compound, space group, system, method, remark, specific surface energy [J m⁻²]
Fe6CoGe, P4/mmm, (100) surface, r2SCAN, -, 2.18
(021̄) Ca₂O₈Zr₃ surface, "P1̄, No. 2", -, r2SCAN, -, 0.89
(210) ordered In₀.₅Al₀.₅P surface, "Pna2₁, No. 33", -, r2SCAN, -, 0.79
Ba6RuSn2, Fm-3m, (110) surface, r²SCAN+rVV10, -, 0.52
(110) AlAuNi surface, "P4/nmm, No. 129", spin-paired calculation, r²SCAN+rVV10, -, 1.54
(011) Se₅TeW₃ surface, "Cm, No. 8", -, r²SCAN+rVV10, -, 0.91
(111) pyrochlore O₇Rh₂Tl₂ surface, -, -, r2SCAN, -, 1.12
(100) Mg₂Se₈Sn₂Ti surface, "P2₁2₁2₁, No. 19", -, r2SCAN, -, 0.20
(101̄1) Ca₆F₄₂SnTe₇ surface, "R3, No. 146", -, r2SCAN, perhaps lowered by a distortion, 0.17
(0001) Gd₂H₂RbS₂ surface, "P6₃/mmc, No. 194", "same orientation, cut at a different position", r2SCAN, -, 0.88
Li3CuGa4S8, P-4, (102) surface, r2SCAN, -, 0.63
(101̄) Ba₂BiNi₈O₃₂Sr₂V₇ surface, "P1, No. 1", -, r²SCAN+U, -, 0.88
(11̄0) Bi₇O₄₈PdPtSc₇Sr₁₆ surface, "P1, No. 1", -, r2SCAN, -, 1.16
BeB2ON2, Cmc21, (310) surface, r2SCAN, -, 1.18
(011̄8) AsFe₃GaTa₂ surface, "R3m, No. 160", spin-paired calculation, r2SCAN, may be polar, 2.47
(110) ordered Cd₀.₅Zn₀.₅In₂Se₂S₂ surface, "P4̄, No. 81", -, r²SCAN+rVV10, may be polar, 0.69
Y9Co8Ga7, Pm, (102) surface, r2SCAN, -, 1.09
(0001) GeInLa₂RbTe₂ surface, "P6₃/mmc, No. 194", -, r²SCAN+rVV10, -, 0.50
GdIn12Al3F24, Fmmm, (010) surface, r2SCAN, perhaps lowered by a distortion, 0.04
MgPd8Sb2, Immm, (001) surface, r2SCAN, -, 1.23
(012) BiNiSe surface, "Pmn2₁, No. 31", -, r²SCAN+rVV10, -, 0.71
(101) AuFe₄Pt₃ surface, "I4/mmm, No. 139", -, r2SCAN, -, 1.73
(100) Bi₄Br₉Ca₁₂K₃Se₃ surface, "Pm3̄n, No. 223", -, r2SCAN, -, 0.33
(131) CaNiSi₂ surface, "Cmcm, No. 63", spin-paired calculation, PBEsol, -, 1.28
YGa2Al, P-3m1, (10-12) surface, r2SCAN, -, 0.90
Ba2LuBO2N2, C2/m, (111) surface, r2SCAN, -, 0.87
MnGe2O6, P42/mnm, (110) surface, r²SCAN+U, -, 1.13
(101̄) CdF₂₃Mg₈Na₇O surface, "Pm, No. 6", -, r²SCAN+rVV10, -, 0.81
(0001) AgAs₂YZn surface, "P3m1, No. 156", -, r2SCAN, may be polar, 0.59
(211̄) Co₂Ir₃ surface, "C2/m, No. 12", -, r2SCAN, -, 2.25
(011) N₄P₂Sn surface, "Pna2₁, No. 33", -, r²SCAN+rVV10, -, 1.42
(011̄) Ag₂₀Ge₁₀OS₂₀ surface, "P1̄, No. 2", -, r2SCAN, may be polar, 0.49